B2GP-PLYP-D3(BJ)//ωB97X-D3(BJ) predicts that the gas-phase dissociative electron attachment e⁻ + n-C4F9 → C2F5 + C2F4⁻ (parent molecule: nonafluorobutyl radical) (remark: not checked against measurements) has a thermodynamic threshold (T = 0 K) of 1.58 eV.
DD-r2SCAN gives interstitial O in monoclinic ZrO2 (P21/c) (in its lowest form at each charge) (remark: not checked against measurements) a (+2/0) charge transition level above the VBM of 1.26 eV, a pressure derivative of the (+2/0) level position above the valence-band maximum of 1 meV/GPa and a pressure coefficient of the (+2/0) transition level relative to the conduction band, as depth below the CBM of 1 meV/GPa.
r2SCAN on r2SCAN+rVV10 geometries gives the adsorbed product of the step O-Si(nPr)(OMe)2* + H2O → O-Si(nPr)(OH)(OMe)* + MeOH (earlier: Si(nPr)(OMe)3 binds at O-H and loses OMe as MeOH) on a-SiO2 with OH coverage of 4.1 nm⁻² (0.69 nm⁻² coverage) (remark: one small patch, and a learned potential made the glass; the surface is metastable, as it has a lower form; the product may have lower forms) an adsorption-induced vacuum level shift ΔE_vac (relative to the surface without adsorbate) of -0.04 eV.
r2SCAN on HSE06 geometries predicts that the (Vac_Ge–Vac_Ge) defect complex in diamond-cubic germanium (at the measured lattice, charge -2, spin 1, about C2h symmetry, nucleus: Ge with 3 Ge at 2.49 to 2.51 Å, 3.35 Å from the atom with the most spin, mean of 2 alike) (remark: the ground state is unsure; probably depends on the cell's size) has a spin density integrated over the atom's Voronoi cell of 0.088 electrons.